First-principles data

With PET-OMat-S (machine-learned potential), we obtain for NbSi$_{4}$W (F222) a shear modulus (VRH average) of 117.7 GPa and an isotropic Young's modulus in the Voigt–Reuss–Hill (VRH) scheme of 291.9 GPa. Calculations on HfNbC2 (P4/mmm) with PET-OMat-S (machine-learned potential) yield a shear modulus (VRH average) of 178.1 GPa, an isotropic Young's modulus in the Voigt–Reuss–Hill (VRH) scheme of 434.2 GPa, an elastic modulus C$_{11}$ of 488.5 GPa, an elastic modulus C$_{12}$ of 169.7 GPa, an elastic modulus C$_{13}$ of 112.0 GPa and an elastic modulus C$_{33}$ of 555.4 GPa. With PBEsol, we obtain for AlAs$_{3}$In$_{2}$ (P3m1) a shear modulus (VRH average) of 30.16 GPa, an isotropic Young's modulus in the Voigt–Reuss–Hill (VRH) scheme of 77.64 GPa, an elastic modulus C$_{11}$ of 106.8 GPa, an elastic modulus C$_{12}$ of 40.83 GPa and an elastic modulus C$_{13}$ of 34.19 GPa. Calculations on AlCu$_{2}$InO$_{4}$ (P$\bar{3}$m1) with PBEsol yield a shear modulus (VRH average) of 47.97 GPa, an isotropic Young's modulus in the Voigt–Reuss–Hill (VRH) scheme of 130.2 GPa, an elastic modulus C$_{11}$ of 199.3 GPa, an elastic modulus C$_{12}$ of 85.74 GPa and an elastic modulus C$_{13}$ of 111.3 GPa. With LDA, we obtain for HfSe2 (Pa-3) (remark: doubtful) a shear modulus (VRH average) of 33.79 GPa, an isotropic Young's modulus in the Voigt–Reuss–Hill (VRH) scheme of 91.48 GPa, a ν$_{VRH}$ of 0.354, a longitudinal sound speed in the polycrystalline material of 4.262 km/s, a shear sound speed (polycrystalline) of 2.028 km/s and a θ$_{D}$ from the mean sound velocity of 240.0 K. Calculations on GaAlBi2 (P3m1) with PET-OMat-S (machine-learned potential) yield a shear modulus (VRH average) of 19.95 GPa, an isotropic Young's modulus in the Voigt–Reuss–Hill (VRH) scheme of 50.47 GPa, an elastic modulus C$_{11}$ of 64.42 GPa, an elastic modulus C$_{12}$ of 24.27 GPa, an elastic modulus C$_{13}$ of 17.55 GPa and an elastic modulus C$_{33}$ of 74.81 GPa. Calculations on BIn$_{5}$N$_{6}$ (P31m) with GFN1-xTB (tight binding) yield a shear modulus (VRH average) of 41.19 GPa, an isotropic Young's modulus in the Voigt–Reuss–Hill (VRH) scheme of 108.5 GPa, an elastic modulus C$_{11}$ of 161.3 GPa, an elastic modulus C$_{12}$ of 74.06 GPa, an elastic modulus C$_{13}$ of 62.85 GPa and an elastic modulus C$_{33}$ of 168.9 GPa. Calculations on TiTaAl6 (Cmmm) with PET-MAD-S 1.6 (machine-learned potential) yield a shear modulus (VRH average) of 98.97 GPa, an isotropic Young's modulus in the Voigt–Reuss–Hill (VRH) scheme of 229.3 GPa, a ν$_{VRH}$ of 0.158, a longitudinal sound speed in the polycrystalline material of 6.848 km/s, a shear sound speed (polycrystalline) of 4.363 km/s and a θ$_{D}$ from the mean sound velocity of 571.5 K.